Ni(CH3N(CH3)CH2C(CH3)O)* → Ni* + CH3N(CH3)CH2C(CH3)O* on Ni/Si-terminated NiSi(111) by harmonic transition-state theory on RPBE//rev-vdW-DF2 (remark: the barrier may be too low, as DFT didn't follow the whole path) -> log₁₀ of the forward rate constant k_f (s⁻¹) at 200 °C 4.8, log₁₀ of the forward rate constant k_f (s⁻¹) at 300 °C 6.3, log₁₀ of the forward rate constant k_f (s⁻¹) at 400 °C 7.3, log10 of the reverse rate coefficient in s⁻¹ per surface site at 300 °C, for unit coverages of the reacting species 5.3
amorphous 1:1:4 indium-gallium-zinc oxide, Zn atom (bonded to 4 O; 3.43 Å from the defect) at an O vacancy holding two H (charge +2; as one H on metal and a hydroxyl; the missing O was bonded to 1 Ga and 2 Zn; nearest metals Ga at 1.8 Å, Zn at 1.9 Å, Zn at 2.9 Å, Ga at 3.3 Å and Zn at 3.4 Å) by r²SCAN (remark: not checked against measurements; a learned potential made the glass; without the cell's charged background, about 0.2 eV higher per unit of positive charge; with the core hole its sign may differ) -> Zn 1s binding energy shift without final-state effects, relative to the Zn average in the defect-free film 0.51 eV, initial-state ΔBE(Zn 1s) vs. the same atom without the defect -0.01 eV
low-density a-InGaZnO4 (ρ = 5.53 g/cm³), In atom (bonded to 5 O; 2.48 Å from the defect) at an O vacancy (charge +2; the missing O was bonded to 1 In, 1 Ga and 1 Zn; nearest metals Zn at 2.4 Å, In at 2.5 Å, Ga at 2.7 Å, Zn at 3.0 Å and In at 3.2 Å) by r²SCAN (remark: not checked against measurements; a learned potential made the glass; without the cell's charged background, about 0.2 eV higher per unit of positive charge; with the core hole its sign may differ) -> In 1s binding energy shift without final-state effects, relative to the In average in the defect-free film 0.47 eV, initial-state ΔBE(In 1s) vs. the same atom without the defect 0.41 eV
rutile TiO2 in P42/mnm, interstitial Pd by G0W0@r2SCAN + r2SCAN relaxation energies (remark: a lower state may be missing; less sure for a partly filled d or f shell; a charge may not be stable; the host's gap is unsure; not converged with the cell's size; not checked against measurements) -> transition level ε(4+/3+) measured from the VBM 1.60 eV, transition level ε(3+/2+) measured from the VBM 1.76 eV
surface reaction HCOOH(ads) + F(ads) → HCOO(ads) + HF(ads) on Mo(110) by rev-vdW-DF2 (remark: not checked against measurements) -> reaction energy at infinite separation of the adsorbed species 0.54 eV
RuF2 + OH dissociation channel of the isolated RuF2(OH) molecule by r2SCAN-D4//ωB97X-D3(BJ) (remark: not checked against measurements) -> bond dissociation energy at 0 K 2.67 eV
adsorbate-free Si(001)-(2×1) surface whose three outermost layers are germanium, reaction PH3(g) → PH2* + H* (dissociative adsorption) at the two atoms of one dimer (bare Ge and bare Ge), 2.36 nm² cell by r2SCAN+rVV10 -> P–Ge distance for the bond formed in the reaction, in the product 2.33 angstrom, H–Ge distance for the bond formed in the reaction, in the product 1.54 angstrom
gas-phase dissociative electron attachment e⁻ + HfI(NMe2) → HfI⁻ + NMe2 by B2GP-PLYP-D3(BJ)//ωB97X-D3(BJ) (remark: not checked against measurements) -> thermodynamic threshold (T = 0 K) 3.50 eV
CNC(CH2)NC* dissociation into CH2CNC* and CN* on Ni(111) by r2SCAN+rVV10//rev-vdW-DF2 (remark: the same calculation in rev-vdW-DF2 missed its lab check) -> E_TS − E_IS, with the adsorbed reactant as initial state 1.38 eV
AlH(CH3)2Cl on Al-terminated Al3Ti(110) by rev-vdW-DF2 -> minimum Al-Al bond length between adsorbate and surface 2.64 angstrom, nearest-neighbour Al_ads–Ti_surf distance 2.94 angstrom, nearest-neighbour C_ads–Al_surf distance 2.31 angstrom, nearest-neighbour Cl_ads–Al_surf distance 2.41 angstrom, nearest-neighbour H_ads–Ti_surf distance 1.84 angstrom, nearest-neighbour H_ads–Al_surf distance 1.87 angstrom
methylated amorphous SiO2 (a model of SiOCH), with 2.8 Si-CH3 and 1.4 OH per nm², reaction O-H* + Hf(MeCp)2Me(OMe) → O-Hf(MeCp)2Me* + MeOH (Hf(MeCp)2Me(OMe) = methoxo(methyl)bis(methylcyclopentadienyl)hafnium), 1.45 nm² cell by HSE06-D3(BJ)//r2SCAN+rVV10 (remark: r2SCAN+rVV10 missed its lab check on barriers; one patch of a glass that a learned potential made; the slab may have a lower form) -> energy barrier with respect to the adsorbed state 0.57 eV, apparent activation energy relative to the separated reactants -0.64 eV
bare α-Al2O3 (0001) substrate, C atom (bonded to 3 H and C; one of 4 alike) of intact adsorbed SiH2(NEt2)2, coverage 0.73 per nm² by r2SCAN ΔSCF on r2SCAN+rVV10 geometries (remark: its lab check passed, but had no case like this; partly dissociated, with a bond stretched by over 18%) -> binding energy E_b of the carbon 1s level with respect to the vacuum level of the surface without adsorbates (calibrated to one measured line) 289.71 eV